DFT results

ordered MgSe0.125Te0.875 [P3m1] | PET-OMat-S (machine-learned potential) | VRH shear modulus G 12.30 GPa | VRH Young's modulus 33.03 GPa | C11 53.06 GPa | C12 29.20 GPa | C13 23.71 GPa | C33 55.64 GPa
As1 B4 N1 P2 [R3m] | GFN1-xTB (tight binding) | VRH shear modulus G 118.7 GPa | VRH Young's modulus 294.5 GPa | C11 327.3 GPa | C12 136.6 GPa | C13 82.69 GPa | C33 445.0 GPa
Au1 K1 S2 [Pmmm] | PET-OMat-S (machine-learned potential) | VRH shear modulus G 8.92 GPa | VRH Young's modulus 24.00 GPa | ν_VRH 0.345 | isotropic aggregate VP 2.878 km/s | speed of sound (shear waves, polycrystal) 1.401 km/s | θD^el 155.4 K
Be2Zn2STe3 [Pmm2] | PET-MAD-S 1.6 (machine-learned potential) | VRH shear modulus G 34.43 GPa | VRH Young's modulus 86.03 GPa | ν_VRH 0.249 | isotropic aggregate VP 4.520 km/s | speed of sound (shear waves, polycrystal) 2.612 km/s | θD^el 302.8 K
C3 Hf2 N1 Nb2 [Pmmm] | PET-OMat-S (machine-learned potential) | VRH shear modulus G 178.5 GPa | VRH Young's modulus 435.9 GPa | ν_VRH 0.221 | isotropic aggregate VP 6.929 km/s | speed of sound (shear waves, polycrystal) 4.148 km/s | θD^el 599.2 K
Ag4 As1 Cu1 Ga1 [P4/mmm] | SevenNet-0 (machine-learned potential) (remark: doubtful: it relaxed to a cell whose proportions differ from the given one's by over 8%) | VRH shear modulus G 15.24 GPa | VRH Young's modulus 42.94 GPa | C11 99.56 GPa | C12 63.01 GPa | C13 73.70 GPa | C33 88.54 GPa
NbCoSi [P4/nmm] | MACE-MPA-0 (machine-learned potential) | VRH shear modulus G 103.7 GPa | VRH Young's modulus 264.8 GPa | C11 308.6 GPa | C12 143.0 GPa | C13 150.0 GPa | C33 277.9 GPa
tetragonal scheelite BiVO4 [I41/a] | GGA-PBEsol | VRH shear modulus G 49.18 GPa | VRH Young's modulus 131.9 GPa | C11 210.6 GPa | C12 123.0 GPa | C13 100.8 GPa
NaCl-type AgCl | PET-OMAD-S (machine-learned potential) | VRH shear modulus G 7.98 GPa | VRH Young's modulus 22.80 GPa | C11 75.25 GPa | C12 42.50 GPa | C44 4.71 GPa | ν_VRH 0.429 [measured: shear modulus 7.1 GPa, Young's modulus 20 GPa, C11 60 GPa (single crystal, 298 K), C12 36.2 GPa (NaCl type, single crystal, 298 K), C44 6.22 GPa (single crystal), Poisson's ratio 0.41 (cerargyrite)]
Ag1 La2 Sr1 [P4mm] | PET-OMat-S (machine-learned potential) | VRH shear modulus G 13.27 GPa | VRH Young's modulus 33.12 GPa | C11 41.69 GPa | C12 9.82 GPa | C13 15.98 GPa | C33 30.77 GPa
Al1 Fe2 Pd2 [R-3m] | EAM (force field) | VRH shear modulus G 36.19 GPa | VRH Young's modulus 99.71 GPa | C11 217.0 GPa | C12 113.0 GPa | C13 90.77 GPa | C33 202.9 GPa
As1 I2 Mg4 P1 [P2/m] | PET-MAD-S 1.6+D3(BJ) (machine-learned potential) | VRH shear modulus G 27.41 GPa | VRH Young's modulus 68.62 GPa | highest phonon frequency at q = 0 for the cell used in the calculation 325.4 cm^-1 | ν_VRH 0.252 | isotropic aggregate VP 4.545 km/s | speed of sound (shear waves, polycrystal) 2.618 km/s
Ag2HgSiTe4 [Pmn21] | MACE-MPA-0 (machine-learned potential) | VRH shear modulus G 11.70 GPa | VRH Young's modulus 31.54 GPa | ν_VRH 0.348 | isotropic aggregate VP 2.880 km/s | speed of sound (shear waves, polycrystal) 1.392 km/s | θD^el 145.5 K
Br6 Li1 Ru1 [R-3] | GGA-PBEsol (remark: not the ground state; doubtful) | VRH shear modulus G 12.64 GPa | VRH Young's modulus 32.54 GPa | C11 43.08 GPa | C12 16.67 GPa | C13 15.78 GPa | C33 47.30 GPa
Pd5 Pt1 [P-6m2] | PET-OMat-S (machine-learned potential) | VRH shear modulus G 37.47 GPa | VRH Young's modulus 104.9 GPa | C11 242.4 GPa | C12 162.6 GPa | C13 124.2 GPa | C33 259.9 GPa
In2SbBi [P-4m2] | r²SCAN | VRH shear modulus G 19.33 GPa | VRH Young's modulus 49.88 GPa | C11 69.44 GPa | C12 18.44 GPa | C13 30.98 GPa | C33 56.91 GPa
Cd1 Se1 Te3 Zn3 [Amm2] | PET-OMat-S+D3(BJ) (machine-learned potential) | VRH shear modulus G 18.57 GPa | VRH Young's modulus 49.43 GPa | ν_VRH 0.331 | isotropic aggregate VP 3.607 km/s | speed of sound (shear waves, polycrystal) 1.813 km/s | θD^el 198.6 K
KInW2O8 [P-3m1] | GGA-PBEsol | VRH shear modulus G 16.10 GPa | VRH Young's modulus 41.31 GPa | C11 82.72 GPa | C12 39.31 GPa | C13 13.38 GPa
Ca4 F4 S1 Se1 [Cmmm] | PET-MAD-S 1.6+D3(BJ) (machine-learned potential) | VRH shear modulus G 29.41 GPa | VRH Young's modulus 76.87 GPa | highest phonon frequency at q = 0 for the cell used in the calculation 421.0 cm^-1 | Ca2SeF2–Ca2SF2 mixing energy (I4/mmm endmembers as reference) 2.599 meV atom⁻¹ | ν_VRH 0.307 | isotropic aggregate VP 5.558 km/s
Hg1 Mg3 S2 Se2 [Pmm2] | PET-OMat-S (machine-learned potential) | VRH shear modulus G 16.60 GPa | VRH Young's modulus 44.68 GPa | ν_VRH 0.346 | isotropic aggregate VP 4.211 km/s | speed of sound (shear waves, polycrystal) 2.043 km/s | θD^el 231.1 K
MgZn3Si4As8 [P1] | PET-MAD-S 1.6 (machine-learned potential) | VRH shear modulus G 40.42 GPa | VRH Young's modulus 100.9 GPa | highest phonon frequency at q = 0 for the cell used in the calculation 401.6 cm^-1 | MgSiAs2–ZnSiAs2 mixing energy (Pna21 endmembers as reference) 8.397 meV atom⁻¹ | ν_VRH 0.248 | isotropic aggregate VP 5.244 km/s
Hg2Zn3STe4 [R3m] | GGA-PBEsol | VRH shear modulus G 17.58 GPa | VRH Young's modulus 46.99 GPa | C11 70.52 GPa | C12 35.14 GPa | C13 32.80 GPa | C33 91.07 GPa
As1 Bi1 Sb2 Y4 [Cmmm] | PET-MAD-S 1.6 (machine-learned potential) | VRH shear modulus G 36.68 GPa | VRH Young's modulus 90.72 GPa | highest phonon frequency at q = 0 for the cell used in the calculation 170.8 cm^-1 | Y4AsSb3–Y4AsBi3 mixing energy (Cmmm endmembers as reference) 0.327 meV atom⁻¹ | ν_VRH 0.237 | isotropic aggregate VP 4.093 km/s
Bi1 Li1 O1 Sr2 [P4/mmm] | GGA-PBEsol | VRH shear modulus G 37.38 GPa | VRH Young's modulus 89.35 GPa | C11 103.3 GPa | C12 21.77 GPa | C13 30.12 GPa | C33 72.37 GPa
Pb1 Si5 Sn2 [Cmm2] | PET-OMAD-S (machine-learned potential) | VRH shear modulus G 27.05 GPa | VRH Young's modulus 70.71 GPa | ν_VRH 0.307 | isotropic aggregate VP 4.506 km/s | speed of sound (shear waves, polycrystal) 2.379 km/s | θD^el 269.3 K
Cd1 O6 Se1 Zr1 [P312] | LDA | VRH shear modulus G 44.61 GPa | VRH Young's modulus 120.2 GPa | C11 266.3 GPa | C12 158.9 GPa | C13 73.74 GPa
Ga1 La2 Ni1 [P4/mmm] | MACE-MPA-0 (machine-learned potential) | VRH shear modulus G 15.06 GPa | VRH Young's modulus 41.14 GPa | C11 75.04 GPa | C12 32.35 GPa | C13 44.99 GPa | C33 65.66 GPa
As1 Fr1 Na2 Se4 [I-42m] | PET-MAD-S 1.6 (machine-learned potential) | VRH shear modulus G 6.43 GPa | VRH Young's modulus 17.49 GPa | C11 38.63 GPa | C12 19.68 GPa | C13 13.01 GPa | C33 25.33 GPa
Sc3Sb2 [R-3m] | PET-OMAD-S (machine-learned potential) | VRH shear modulus G 33.88 GPa | VRH Young's modulus 84.03 GPa | C11 88.99 GPa | C12 28.26 GPa | C13 36.74 GPa | C33 107.3 GPa
Mo2 Rh1 Ta3 [P4/mmm] | PET-OMAD-S (machine-learned potential) | VRH shear modulus G 74.11 GPa | VRH Young's modulus 200.3 GPa | C11 332.4 GPa | C12 194.0 GPa | C13 148.9 GPa | C33 373.8 GPa
Br5 Cs1 Li3 Rb1 [Cm] | PET-OMat-S+D3(BJ) (machine-learned potential) | VRH shear modulus G 9.95 GPa | VRH Young's modulus 25.18 GPa | ν_VRH 0.265 | isotropic aggregate VP 2.926 km/s | speed of sound (shear waves, polycrystal) 1.654 km/s | θD^el 177.9 K
B2 Ga1 In1 Sb4 [Amm2] | PET-MAD-S 1.6 (machine-learned potential) | VRH shear modulus G 37.31 GPa | VRH Young's modulus 93.92 GPa | ν_VRH 0.259 | Vickers hardness (empirical model) 5.634 GPa | isotropic aggregate VP 4.405 km/s | speed of sound (shear waves, polycrystal) 2.514 km/s